Compound	System	Theory	Remark	Length of the shortest hafnium–oxygen bond [Å]	Longest Hf–O bond [Å]
non-crystalline HfO2 carrying 6.7 OH per nm² of surface	surface Hf atom (bonded to 7 O; 2.6 Å below the adsorbate-free surface's top heavy atom) beside intact adsorbed Ta(NMe2)5, coverage 0.84 per nm²	r²SCAN+rVV10	one small patch, and a learned potential made the glass; a bond of the surface opens	1.98	2.53